We ran optB88-vdW//r2SCAN+rVV10 on the reaction N-H* + Mo(NtBu)2(NMe2)2 → N-Mo(NtBu)2(NMe2)* + HNMe2 (Mo(NtBu)2(NMe2)2 = bis(tert-butylimido)bis(dimethylamido)molybdenum) at a full inhibitor layer of acetylacetone (enol) (bound by Hacac + NH2* → C5H7O2* + NH3; 3.4 per nm²), less one molecule per cell, on amorphous Si3N4 surface with 4.3 NH2 nm⁻² and 4.3 NH nm⁻² (1.16 nm² cell) (remark: not checked against measurements; from a constrained structure, not a true saddle; its edge-sharing tetrahedra may be unusually reactive; one patch of a glass that a learned potential made; the slab has a lower form) and found that its TS energy relative to separated reactants is 2.14 eV and its change in transition-state energy due to the inhibitor (inhibited − uninhibited, most favorable site on each) is 2.71 eV.
When the reaction Hf(OtBu)4 → C16H35HfO4* + H* (by C-H scission; Hf(OtBu)4 = tetrakis(tert-butoxo)hafnium) at a full inhibitor layer of acetylacetone (enol) (bound by Hacac → C5H7O2* + ½ H2; 2.5 per nm²) on clean ruthenium (0001) surface (1.57 nm² cell) is calculated with optB88-vdW//r2SCAN+rVV10 (remark: not checked against measurements; the inhibitors move aside, over an unknown barrier), the TS energy relative to separated reactants is 0.69 eV, the activation barrier from the adsorbed state is 2.18 eV, the change in transition-state energy due to the inhibitor (inhibited − uninhibited, most favorable site on each) is 2.41 eV and the ΔE_rxn (separated reactants → adsorbed products) is 0.51 eV.
When the reaction O-H* + MoCl5 → O-MoCl4* + HCl at a full inhibitor layer of acetylacetone (enol) (bound by Hacac + OH* → C5H7O2* + H2O; 3.0 per nm²), less one molecule per cell, on hydroxylated monoclinic ZrO2(-111), with 4.5 bridging OH per nm² (1.33 nm² cell) is calculated with HSE06-D3(BJ)//r2SCAN+rVV10 (remark: not checked against measurements; from a constrained structure, not a true saddle; the reference layer relaxed to a lower form; the top may be a constrained point on the way into the layer), the TS energy relative to separated reactants is -0.57 eV and the change in transition-state energy due to the inhibitor (inhibited − uninhibited, most favorable site on each) is 1.87 eV.
When the reaction Ga-O + H2 → Ga-H + H-O of one molecule with one Ga-O bond in amorphous InGaZnO4 (at one 1.84 Å bond picked for a low product, with the attacked Ga bonded to 4 O, and the leaving O to 2 Ga and 1 Zn at angles of 89° and 96° to the bond) is calculated with PBE0-D3(BJ) on r2SCAN+rVV10 geometries (remark: barely checked against measurements; a learned potential made the glass; probably about 0.2 eV too low, to judge by coupled cluster on molecules; the search is unsure in glasses with a metal; reducing the cations instead may be far more favourable; leaves out any barrier to the bond's final parting), the transition state energy ETS (referenced to the free gas and pristine glass) is 1.64 eV and the energy barrier relative to the most stable pre-reaction complex at the bond is 0.78 eV.
We ran r2SCAN+rVV10 on the reaction B-N + HF → B-F + H-N of one molecule with one B-N bond in Si28B24N54C8H10 model of amorphous SiBCN with 8 at.% hydrogen (at one 1.46 Å bond picked as typical, with the attacked B bonded to 3 N, and the leaving N to 1 B and 2 Si at angles of 81° and 83° to the bond) (remark: barely checked against measurements; the glass is a bond-switching model; this glass's gap and easiest reactions may be those of defects; probably about 0.2 eV too low, to judge by coupled cluster on molecules; the highest of 2 saddles; a higher saddle may lie on the way) and found that its transition state energy ETS (referenced to the free gas and pristine glass) is 0.77 eV.
When the reaction HfCp(NMe2)3 → C11H22HfN3* + H* (by C-H scission; HfCp(NMe2)3 = (cyclopentadienyl)tris(dimethylamido)hafnium) at a full inhibitor layer of benzotriazole (bound by benzotriazole → C6H5N3*; 2.0 per nm²), less one molecule per cell, on clean tungsten (110) surface (1.48 nm² cell) is calculated with r2SCAN+rVV10 (remark: not checked against measurements), the TS energy relative to separated reactants is -1.28 eV, the activation barrier from the adsorbed state is 1.13 eV, the change in transition-state energy due to the inhibitor (inhibited − uninhibited, most favorable site on each) is 1.93 eV and the ΔE_rxn (separated reactants → adsorbed products) is -2.51 eV.
We ran optB88-vdW//r2SCAN+rVV10 on the reaction [C2H3O2]* + MoOCl4 → Cl* + [C2H3O2]MoOCl3* at a full inhibitor layer of acetic acid (bound by AcOH + OH* → C2H3O2* + H2O; 5.4 per nm²) on non-crystalline Al2O3 with 7.2 surface OH groups per square nanometer (1.11 nm² cell) (remark: not checked against measurements; an unconfirmed saddle; one patch of a glass that a learned potential made; other bonds change too; the reference layer relaxed to a lower form; the slab has a lower form) and found that its TS energy relative to separated reactants is 1.04 eV and its activation barrier from the adsorbed state is 2.03 eV.
We ran optB88-vdW//r2SCAN+rVV10 on the reaction O-H* + Ru(EtCp)2 → O-Ru(EtCp)* + EtCpH (Ru(EtCp)2 = bis(ethylcyclopentadienyl)ruthenium) at a full inhibitor layer of hexamethyldisilazane (bound by SiMe3(NHSiMe3) + H* → SiC3H9* + SiC3H11N; 0.7 per nm²) on methylated a-SiO2 (SiOCH model) with 2.8 Si-CH3 and 1.4 OH per nm² (1.45 nm² cell) (remark: not checked against measurements; one patch of a glass that a learned potential made; the slab may have a lower form) and found that its TS energy relative to separated reactants is 1.31 eV, its activation barrier from the adsorbed state is 2.28 eV, its change in transition-state energy due to the inhibitor (inhibited − uninhibited, most favorable site on each) is 0.50 eV, its ΔE_rxn (separated reactants → adsorbed products) is 0.46 eV and its E(separated products) − E(separated reactants) is 2.17 eV.